amorphous SiBCN with 8% H (modelled as Si28B24N54C8H10), reaction B-C + HF → B-F + H-C of one molecule with one B-C bond, at one 1.59 Å bond picked for a low transition state, with the attacked B bonded to 2 N and 1 C, and the leaving C to 3 B and 1 Si at angles of 99°, 116° and 126° to the bond, with the molecule beside it, before it reacts / r2SCAN+rVV10 (remark: the glass is a bond-switching model) / r(B_attacked–C_leaving) 1.59 Å / B(attacked)–F(molecule) distance 4.45 Å / F(molecule)–H(transferred) distance 0.98 Å / C(leaving)–H(transferred) distance 4.96 Å